First-principles data

With PBEsol, we obtain for IrCS4 [P21/c] (+1.5% uniaxial strain along [100], other dimensions held) a nearest-neighbor distance averaged over all atoms of 1.897 Å, a minimum first-shell coordination distance d_min of C of 1.575 Å and a maximum first-shell C–neighbour separation r_max of 1.575 Å.
Calculations on Zr2GeO3 [P-6m2] (on the lattice of Ti2GeO3) with PBEsol yield a nearest-neighbor distance averaged over all atoms of 2.192 Å and an average distance from the Zr site to its 6 nearest neighbors of 2.174 Å.
With PBEsol, we obtain for In2PAs [F-43m] (-2.4% biaxial strain in the (001) plane, other dimensions held) a nearest-neighbor distance averaged over all atoms of 2.529 Å, a minimum first-shell coordination distance d_min of As of 2.557 Å and a maximum first-shell As–neighbour separation r_max of 2.576 Å.
Calculations on Ac2ZnSn [Fm-3m] (+1% biaxial strain in the (001) plane, other dimensions held) with r2SCAN yield a nearest-neighbor distance averaged over all atoms of 3.502 Å, a minimum first-shell coordination distance d_min of Sn of 3.502 Å and a maximum first-shell Sn–neighbour separation r_max of 3.502 Å.
Calculations on SrVS3 [P63/mmc] (on the lattice of BaVS3) with PBE yield a nearest-neighbor distance averaged over all atoms of 2.581 Å and an average distance from the Sr site to its 12 nearest neighbors of 3.415 Å.
With r2SCAN, we obtain for LiAuSn2 [P-3m1] (-1.5% uniaxial strain along [0001], other dimensions held) a nearest-neighbor distance averaged over all atoms of 2.736 Å, a minimum first-shell coordination distance d_min of Li of 2.681 Å and a maximum first-shell Li–neighbour separation r_max of 2.943 Å.
Calculations on YAlGaN3 [P3m1] (on the lattice of YScGaN3) with LDA yield a nearest-neighbor distance averaged over all atoms of 2.203 Å and an average distance from the Al site to its 6 nearest neighbors of 2.175 Å.
Calculations on ScIn3O6 [R3] (+2% uniaxial strain along [11-20], other dimensions held) with LDA yield a nearest-neighbor distance averaged over all atoms of 2.099 Å, a minimum first-shell coordination distance d_min of O of 2.061 Å and a maximum first-shell O–neighbour separation r_max of 2.276 Å.
Calculations on MnFe2PdB2 [Cmm2] (+3% biaxial strain in the (100) plane, other dimensions held) with PBEsol yield a nearest-neighbor distance averaged over all atoms of 2.208 Å, a minimum first-shell coordination distance d_min of Fe of 2.136 Å and a maximum first-shell Fe–neighbour separation r_max of 2.871 Å.
With PBE, we obtain for NbMo2CN2 [P3m1] (+1.5% shear strain between [0001] and [11-20]) a nearest-neighbor distance averaged over all atoms of 2.173 Å, a minimum first-shell coordination distance d_min of Mo of 2.153 Å and a maximum first-shell Mo–neighbour separation r_max of 2.227 Å.
With LDA, we obtain for Li2NbTaO6 [R3] (on the lattice of Li2NbBiO6) a nearest-neighbor distance averaged over all atoms of 1.965 Å and an average distance from the Ta site to its 6 nearest neighbors of 2.004 Å.
With r2SCAN, we obtain for InAlBN3 [P3m1] (on the lattice of GaAlBN3) a nearest-neighbor distance averaged over all atoms of 1.688 Å and an average distance from the In site to its 4 nearest neighbors of 2.002 Å.
Calculations on Mg2Ag3In3 [P-6m2] (+2.4% biaxial strain in the (0001) plane, other dimensions held) with PBE yield a nearest-neighbor distance averaged over all atoms of 3.014 Å, a minimum first-shell coordination distance d_min of Mg of 2.974 Å and a maximum first-shell Mg–neighbour separation r_max of 3.255 Å.
With PBE, we obtain for Hf5CN4 [R-3m] (+3% biaxial strain in the (0001) plane, other dimensions held) a nearest-neighbor distance averaged over all atoms of 2.310 Å, a minimum first-shell coordination distance d_min of Hf of 2.302 Å and a maximum first-shell Hf–neighbour separation r_max of 2.376 Å.
Calculations on TaGeSi [P4mm] (on the lattice of WGeSi) with PBEsol yield a nearest-neighbor distance averaged over all atoms of 2.633 Å and an average distance from the Ta site to its 10 nearest neighbors of 2.663 Å.
Calculations on an ultrathin sheet of FePS3 with PBEsol yield a nearest-neighbor distance averaged over all atoms of 2.113 Å, a height difference Δz between the highest and lowest atoms of 3.048 Å, a length of lattice vector a of 5.728 Å and an average distance from the Fe site to its 6 nearest neighbors of 2.412 Å.